Formula & Symmetry & Case & Method & Remark & Result \\
\hline
wurtzite AlN & P63mc & Pt on Al's site, charge +1, spin 1, about C3v symmetry, nucleus: Al with 4 N at 1.87 to 1.91 Å, 2.99 Å from the atom with the most spin, mean of 3 alike & DD-PBE0 on HSE06 geometries & the sign means little, as η is near 1 & aluminum-27 nuclear quadrupole coupling eQV_zz/h -4.70 MHz \\
sapphire (alumina) & - & Zr–C complex (Zr(Al)–C(Al)), charge -1, spin 1/2, about C1 symmetry, nucleus: Al with 6 O at 1.81 to 2.04 Å, 3.13 Å from the atom with the most spin & r2SCAN on HSE06 geometries & this charge is never the stable one & aluminum-27 nuclear quadrupole coupling eQV_zz/h 3.63 MHz; integrated spin magnetization in the atom's Voronoi volume 0.007 electrons \\